First-principles data

We ran r2SCAN+rVV10 on BiAgLi₂Se₃ (P-1) and found that its formation energy is -0.74 eV/atom.

We ran r2SCAN+D4 on AcAsTe (P2₁/m) and found that its formation energy is -1.49 eV/atom.

We ran DFT (r2SCAN) on WCsAsO₆ (P4₁22) and found that its formation energy is -1.97 eV/atom.

When Ru₂Y₅Ge (I4/mcm) is calculated with DFT (r2SCAN), the formation energy is -0.48 eV/atom.

We ran DFT (r2SCAN) on KFe2AsSe (Amm2) and found that its formation energy is -0.57 eV/atom.

When Cd₃Si₆P₈ (P4₃32) is calculated with r2SCAN+rVV10, the formation energy is -0.21 eV/atom.

When KGeF5 (P212121) is calculated with DFT (r2SCAN), the formation energy is -2.87 eV/atom.

When aurous iodide (AuI) (Cmme) is calculated with r2SCAN+rVV10, the formation energy is -0.03 eV/atom. Measurements on AuI (P42/ncm) find a formation enthalpy of 0.8 kJ/mol (298 K).

We ran DFT (r2SCAN) on olivine-type disodium tetrafluoroberyllate and found that its formation energy is -3.25 eV/atom.

We ran optB86b-vdW on YOBr (P4/nmm) and found that its formation energy is -3.09 eV/atom.

We ran r2SCAN+rVV10 on yttrium dibromide (YBr₂) (I4/mmm) and found that its formation energy is -1.81 eV/atom.

We ran r2SCAN+D4 on HCl (P213) and found that its formation energy is -0.61 eV/atom.

When PbTlAs (P-3m1) is calculated with r2SCAN+rVV10, the formation energy is -0.06 eV/atom.

We ran DFT (r2SCAN) on BaSi₂B₂O₈ (P-3) and found that its formation energy is -2.99 eV/atom.

We ran DFT (r2SCAN) on Ir₃Zr₃Hf₂H (P6₃/mcm) and found that its formation energy is -0.83 eV/atom.

We ran DFT (r2SCAN) on TlSb (Fm-3m) and found that its formation energy is 0.17 eV/atom.